Simulation summary

We ran DFT (LDA) on AlGaO2 (Imm2) (remark: doubtful: it includes the strain energy of another functional's geometry) and found that its mixing energy relative to GaO and AlO in the Immm structure is -48.67 meV per atom.